Calculated properties

[PBE+D3(BJ)] Sb₆SeTe₈ (space group P1), neutral Sb-site vacancy (V_{Sb}) (site 1 of 6), 30-atom supercell, referenced to the pure elements (remark: doubtful: it includes the strain energy of another functional's geometry): E_f = 2.14 eV
[r2SCAN+rVV10] GaS, neutral Ga vacancy in a sheet, 36-atom cell, S-rich (remark: doubtful: it includes the strain energy of another functional's geometry): E_f = 2.31 eV
[SevenNet-l3i5 (machine-learned potential)] MgZnO₂ (space group Cmmm), neutral Zn-site vacancy (V_{Zn}), 32-atom supercell, referenced to the pure elements: E_f = 5.66 eV
[MACE-MPA-0 (machine-learned potential)] Na₃AlGeSe (space group Cc), neutral Se self-interstitial (Seᵢ), 24-atom supercell, referenced to the pure elements: E_f = -1.32 eV
[PET-OMat-S (machine-learned potential)] ScGa₂Al₃N₆ (space group C2/m), neutral N-site vacancy (V_{N}) (site 2 of 2), 36-atom supercell, referenced to the pure elements: E_f = 3.23 eV
[GGA-PBEsol] Si₄Ge₃C (space group P-43m), neutral Ge-site vacancy (V_{Ge}), 32-atom supercell, referenced to the pure elements: E_f = 1.73 eV
[GGA-PBE] NaInW₂O₈ (space group P2), neutral O-site vacancy (V_{O}) (site 4 of 4), 24-atom supercell, referenced to the pure elements (remark: doubtful: it includes the strain energy of another functional's geometry): E_f = 4.80 eV
[LDA] Ge₃N₄ (space group I-43d), neutral N-site vacancy (V_{N}), Ge-rich limit, 28-atom supercell (remark: doubtful: it includes the strain energy of another functional's geometry): E_f = 2.68 eV
[r2SCAN+rVV10] MgCd₃Zn₄O₈ (space group Cm), neutral Cd self-interstitial (Cdᵢ), 32-atom supercell, referenced to the pure elements (remark: doubtful: it includes the strain energy of another functional's geometry): E_f = 3.16 eV
[LDA] WMoCuAl₅ (space group P4/mmm), neutral W-on-Al antisite (W_{Al}) (next to 8 Al and 4 W), 32-atom supercell, referenced to the pure elements (remark: doubtful: it includes the strain energy of another functional's geometry): E_f = 1.51 eV
[GGA-PBEsol] Na₂PS₃ (space group C2/m), neutral P self-interstitial (Pᵢ), 36-atom supercell, referenced to the pure elements: E_f = 3.47 eV
[PBE+D3(BJ)] PbBi₄Te₇ (space group P-3m1), neutral Te-on-Bi antisite (Te_{Bi}) (site 2 of 2), 36-atom supercell, referenced to the pure elements: E_f = 1.29 eV
[GGA-PBEsol] W₂B (space group I4/mcm), neutral interstitial H (Hᵢ), W-rich limit, 24-atom supercell: E_f = 0.65 eV
[GGA-PBEsol] monoclinic NaOH (space group P21/m), neutral Na vacancy, 24-atom cell, from the pure elements: E_f = 3.89 eV
[GGA-PBE] WMoS₂Se₂ (space group P-6m2), neutral Se-site vacancy (V_{Se}), (0001) biaxial strain ε = -1.5% (indexed on the ordered crystal's axes), 24 atoms per cell, elemental reference states (remark: doubtful: it includes the strain energy of another functional's geometry): E_f = 1.97 eV
[LDA] TiSnTe4 (space group P2/m), neutral Ti vacancy, 24-atom cell, from the pure elements: E_f = 3.33 eV